Computed values

| Compound | Case | Functional | Remark | Result |
|---|---|---|---|---|
| amorphous 2:2:1 indium-gallium-zinc oxide | O atom (bonded to 1 In and 2 Ga; 3.39 Å from the defect) at interstitial H (charge -1; as a hydroxyl; nearest metals Zn at 2.5 Å, Ga at 2.5 Å, In at 2.8 Å, Zn at 2.8 Å and In at 3.0 Å) | HSE06 on r2SCAN geometries | such values missed their lab check; a learned potential made the glass; metals trap two of the electrons, and in HSE06 such forms are almost never as stable as charge +1 | ¹⁷O C_Q 6.67 MHz |
| amorphous 1:3:2 indium-gallium-zinc oxide | O atom (bonded to 2 Ga and 1 Zn; 2.86 Å from the defect) at an O vacancy holding two H (charge +2; as one H on metal and a hydroxyl; the missing O was bonded to 2 Ga and 1 Zn; nearest metals Ga at 1.9 Å, Ga at 2.0 Å, Zn at 2.9 Å, Ga at 3.3 Å and Ga at 3.3 Å) | LAK on r2SCAN geometries | such values missed their lab check; a learned potential made the glass | ¹⁷O C_Q 4.88 MHz |
| amorphous In-Ga-O with In:Ga = 3:1 | O atom (bonded to 3 In and 1 Ga at 1.85 to 2.34 Å), quenched sample no. 3, free of defects | HSE06 on r2SCAN geometries | such values missed their lab check; a learned potential made the glass | ¹⁷O C_Q 2.83 MHz |
| amorphous In-Zn-O with In:Zn = 1:2 | O atom (bonded to 4 In; 3.40 Å from the defect) at interstitial H (charge +1; as a hydroxyl; nearest metals Zn at 2.5 Å, Zn at 2.5 Å, In at 2.7 Å, In at 2.9 Å and Zn at 3.1 Å) | LAK on r2SCAN geometries | such values missed their lab check; a learned potential made the glass; includes a lasting rearrangement of the glass; the sign means little, as η is near 1 | ¹⁷O C_Q -1.76 MHz |
| amorphous In-Ga-Zn oxide (In:Ga:Zn = 1:4:1) | O atom (bonded to 2 In and 2 Ga at 2.00 to 2.21 Å), defect-free, quenched sample 1 | LAK on r2SCAN geometries | such values missed their lab check; a learned potential made the glass; the sign means little, as η is near 1 | ¹⁷O C_Q -1.35 MHz |
| low-density a-InGaZnO4 (ρ = 5.53 g/cm³) | O atom (bonded to 2 In, 1 Ga and 1 Zn at 1.81 to 2.42 Å), quenched sample no. 5, free of defects | r2SCAN | such values missed their lab check; a learned potential made the glass | ¹⁷O C_Q 2.34 MHz; asymmetry parameter of the nuclear quadrupole interaction 0.57 |
| amorphous 3:1:2 indium-gallium-zinc oxide | O atom (bonded to 3 In and 1 Zn; 3.27 Å from the defect) at an O vacancy (charge +2; the missing O was bonded to 3 In and 1 Zn; nearest metals Zn at 1.9 Å, In at 2.3 Å, In at 2.4 Å, In at 2.6 Å and In at 3.4 Å) | r2SCAN | such values missed their lab check; a learned potential made the glass; includes a lasting rearrangement of the glass | ¹⁷O C_Q 0.68 MHz; asymmetry parameter of the nuclear quadrupole interaction 0.45 |
| amorphous 4:2:3 indium-gallium-zinc oxide | O atom (bonded to 3 In and 1 Zn; 3.40 Å from the defect) at an O vacancy (charge +2; the missing O was bonded to 1 In, 1 Ga and 2 Zn; nearest metals Zn at 2.3 Å, Zn at 2.3 Å, Ga at 2.9 Å, Ga at 3.2 Å and In at 3.7 Å) | r2SCAN | such values missed their lab check; a learned potential made the glass; includes a lasting rearrangement of the glass; the sign means little, as η is near 1 | ¹⁷O C_Q 2.56 MHz; asymmetry parameter of the nuclear quadrupole interaction 0.90 |
| In2O3 in the amorphous state | O atom (bonded to 4 In; 3.57 Å from the defect) at an O vacancy (charge +2; the missing O was bonded to 3 In; nearest metals In at 2.1 Å, In at 2.5 Å, In at 3.3 Å, In at 3.4 Å and In at 3.5 Å) | HSE06 on r2SCAN geometries | such values missed their lab check; a learned potential made the glass; includes a lasting rearrangement of the glass | ¹⁷O C_Q 1.67 MHz |
| amorphous In-Ga-Zn oxide (In:Ga:Zn = 4:1:1) | O atom (bonded to 2 In and 2 Ga; 2.84 Å from the defect) at an O vacancy (charge +2; the missing O was bonded to 2 In and 1 Ga; nearest metals In at 2.1 Å, In at 2.2 Å, Ga at 2.2 Å, In at 3.2 Å and In at 3.9 Å) | LAK on r2SCAN geometries | such values missed their lab check; a learned potential made the glass | ¹⁷O C_Q -2.99 MHz |
| amorphous In-Ga-O with In:Ga = 1:1 | O atom (bonded to 3 Ga; 3.34 Å from the defect) at an O vacancy holding two H (charge +2; as one H on metal and a hydroxyl; the missing O was bonded to 1 In and 2 Ga; nearest metals In at 2.0 Å, Ga at 2.2 Å, Ga at 2.2 Å, Ga at 3.2 Å and In at 3.3 Å) | HSE06 on r2SCAN geometries | such values missed their lab check; a learned potential made the glass; the structure isn't a minimum in HSE06 | ¹⁷O C_Q 6.21 MHz |
| amorphous 1:3:6 indium-gallium-zinc oxide | O atom (bonded to 2 Ga and 2 Zn; to 2 Ga and 1 Zn without the defect; 2.56 Å from the defect) at an O vacancy (charge +2; the missing O was bonded to 2 Ga and 1 Zn; nearest metals Ga at 1.8 Å, Zn at 2.0 Å, Ga at 2.7 Å, Zn at 3.0 Å and Zn at 3.5 Å) | r2SCAN | such values missed their lab check; a learned potential made the glass; includes a lasting rearrangement of the glass | ¹⁷O C_Q -3.19 MHz; asymmetry parameter of the nuclear quadrupole interaction 0.82 |